[PBEsol] orthorhombic Sc2LaF9 (space group Cmmm) (remark: without LO-TO splitting): highest optical phonon frequency at Γ = 603 cm-1
[PBE] CoCl2, sheet, +1.2% biaxial strain in its plane: largest on-site spin moment = 2.517 μ_B, energy difference ΔE with respect to the unstrained lattice = 1.614 meV atom⁻¹, average in-plane stress (tensile positive) = 0.579 N/m
[PET-MAD-S 1.6 (machine-learned potential)] fluorite-type CoSi2 (space group Fm-3m), +0.8% biaxial strain in the (001) plane (remark: without LO-TO splitting): highest optical phonon frequency at Γ = 320 cm-1
[revPBE] trigonal AuCu2Ag (space group P3m1), under biaxial strain of -2.4% in the (10-10) plane: electronic DOS in a window of about ±0.2 eV centered on the Fermi energy = 0.302 states/eV per atom, Fermi-surface average of v_F = 11.06 10⁵ m/s, average in-plane stress (tensile positive) = -3.590 GPa
[TPSS] tetragonal Ga5P2As2Sb (space group I-4m2), under biaxial strain of +3.6% in the (001) plane: m_h* (harmonic average over directions) = 0.084 m0
[LDA] cubic AlNaCs2F6 (space group Fm-3m): K_0 = 55 GPa
[LDA] Ta2WS6 (space group Cm), +2% biaxial strain in the (001) plane: electronic DOS in a window of about ±0.2 eV centered on the Fermi energy = 0.553 states/eV per atom
[r2SCAN] orthorhombic SnGeSi2O8 (space group Pmmm): a = 2.858 angstrom, unit-cell edge length b = 6.250 angstrom, lattice constant c = 6.262 angstrom, ρ = 5.574 g cm⁻³, average nearest-neighbor distance ⟨d_NN⟩ = 1.835 angstrom